DFT results

* TaNb2HfO8 (Pmmm): TPSS (remark: doubtful: it includes the strain energy of another functional's geometry) E_form -2.8 eV atom⁻¹
* Ti6Al2O (Fm-3m), neutral Ti vacancy, 36-atom cell: SCAN+rVV10 calculated HOMO-LUMO energy gap ΔEHL 0.000 eV
* rock-salt gallium telluride (Fm-3m, cubic), Pt_{Ga}, 1 out of 27: optB88-vdW (remark: doubtful: it includes the strain energy of another functional's geometry) energy of substitution -0.5 eV
* Pd5Pt7Al4 (Amm2): EAM (force field) (remark: doubtful) mean atomic volume 15 Å^3/atom
* Pd2NiAu (P4/mmm, tetragonal), (110) surface, film thickness 7.9 Å: r2SCAN average DOS within approximately ±0.2 eV of the Fermi level 0.686 states/eV per atom, degree of spin polarisation around EF -63.20 %, largest local spin magnetic moment μ_spin 1.291 μ_B
* Mg4Au3Ga (P4/mmm, tetragonal), (110) surface, film thickness 6.9 Å: PBEsol specific surface energy 0.9 J/m2
* ScSbS2 (C2/c, monoclinic): PBEsol mean nearest-neighbour (NN) distance of antimony for a coordination number of 2 2.674 Å
* PdSnS4 (C2/m, monoclinic): DD-PBE0 calculated max. energy gap near EF 0.919 eV, calculated HOMO-LUMO energy gap ΔEHL 0.919 eV